{"compound": "amorphous HfF4", "system": "reaction Hf* + 4 F* + 4 Ga(NMe2)3(g) → Hf vacancy + Hf(NMe2)4(g) + 4 GaF(NMe2)2(g) at a top Hf atom (originally bonded to 6 F), cell area 1.39 nm²", "method": "HSE06-D3(BJ)//r2SCAN+rVV10", "remark": "r2SCAN+rVV10 missed its lab check on which materials etch; one site of one small amorphous model", "net reaction energy per atom removed [eV]": 4.50}